The band of the Ge-Si stretch of SiH bonded to two Cl and Ge (mixed with the skeletal bend at SiH bonded to two Cl and Ge; one mode per cell) at the reacting site after the step SiH2Cl2(g) → SiHCl2* + H* (at neighbouring atoms of two dimers in one row (bare Ge and bare Ge)) on clean, 2×1-reconstructed (001) face of silicon (cell area 2.4 nm²) was studied in PBEsol (remark: the product may have lower forms), where its average length of the stretching bonds equals 2.368 Å. The band of the O-H stretch of weakly hydrogen-bonded OH bonded to Si (2 modes per cell) at the reacting site before the step O-HfCl3* + H2O → O-HfCl2(OH)* + HCl (earlier: HfCl4 binds at O-H and loses Cl as HCl) on SiO2(101) (α-cristobalite, 4.9 single silanols/nm²) (cell area 1.6 nm²) was studied in PBEsol, where its average length of the stretching bonds equals 0.978 Å.